Calculated properties

## zinc-blende CdTe [F-43m], substitutional tantalum on the cadmium site (TaCd), charge +3
r²SCAN results
remark: such values missed their lab check, which had only other elements
initial-state Te 3d binding-energy shift from the perfect crystal (mean over 4 atoms 2.6 Å from the defect's centre): 1.21 eV
initial-state Cd 3d binding-energy shift from the perfect crystal (mean over 11 atoms 4.8 Å from the defect's centre): 0.85 eV

## pristine Mo(110) slab, band of the symmetric Mo-C stretch of CH2 bonded to C and three Mo (mixed with the skeletal bend at CH2 bonded to C and three Mo; skeletal bend at Mo bonded to C and 10 Mo; one mode per cell) at the reacting site after the step ZnEt2 → ZnEt* + Et*, 1.1 nm² cell
rev-vdW-DF2 results
remark: the product may have lower forms
mean length of the stretching bonds: 2.287 Å

## the gas-phase dissociative ionization e⁻ + WCl5(NH2) → WCl5⁺ + NH2 + 2 e⁻
CCSD(T)//ωB97X-D3(BJ) results
remark: not checked against measurements; some of this molecule's thresholds have a large triples correction
thermochemical threshold energy at 0 K: 10.97 eV

## rutile (TiO$_{2}$), substitutional palladium on the titanium site (PdTi), charge +2, spin 1, about Cs symmetry, nucleus: Pd with 6 O at 1.94 to 1.97 Å, part of the defect, 1.94 Å from the atom with the most spin
HSE06 results
remark: transition-metal guests' couplings missed their lab check; a lower, rearranged state exists; the orbital term is left out, and may be large
axial ¹⁰⁵Pd hyperfine coupling b (A∥ = a + 2b): -2.96 MHz

## Ge(001)-(2×1), bare except at the reaction site, reaction I* + H* → HI(g) (recombinative desorption) at the two atoms of one dimer (Ge-I and Ge-H), 2.56 nm² cell
r²SCAN+rVV10 results
zero-point correction to the reaction energy (to the separated products): -0.08 eV

## the reaction SiH3SiH2* → SiH3* + SiH2* on Ni-terminated δ-Ni2Si(100) (axes b < a < c) precovered with 13.4 Si per nm², 1.05 nm² cell
r²SCAN+rVV10//rev-vdW-DF2 results
remark: the same calculation in rev-vdW-DF2 missed its lab check on clean surfaces' barriers; the surface itself rearranges
activation barrier from the adsorbed reactant: 1.56 eV
reverse activation barrier from the separately adsorbed products: 2.11 eV

## silicon dangling bond back-bonded to three silicon atoms near the interface of HfO$_{2}$ with Si(001), 0.7 Å into the Si from interface 2, the lower (001) face of Si against HfO2, total charge 0, reaction: Si• + H2O → Si-OH + H
r²SCAN results
remark: one path at one site in one model; the bonds that change differ from those named; the released atom ends up bonded, not free; only one step of a longer route, starting from an intermediate; only H's modes are counted; not checked against measurements
zero-point correction to the forward barrier (with hydrogen): -0.235 eV
zero-point correction to the forward barrier (with deuterium): -0.167 eV
zero-point correction to the reverse barrier (with hydrogen): -0.137 eV
zero-point correction to the reverse barrier (with deuterium): -0.097 eV
zero-point correction to the reaction energy (with hydrogen): -0.099 eV
zero-point correction to the reaction energy (with deuterium): -0.070 eV

## wurtzite BeO [P6$_{3}$mc], substitutional boron on the beryllium site (BBe), net spin 0 μB at charge -3 and 1 μB at charge -4, in a metastable form at charge -4
DD-r²SCAN results
remark: the same atoms are lower as another defect; an unsure charge correction; one vibration describes it poorly; such values missed their lab check
Huang Rhys factor (charge -3, from the geometry of charge -4): 30
effective phonon energy (charge -3, along the -3/-4 configuration coordinate): 71 meV
Huang Rhys factor (charge -4, from the geometry of charge -3): 28
effective phonon energy (charge -4, along the -3/-4 configuration coordinate): 56 meV
emission width at 0 K (hole capture at charge -4): 0.77 eV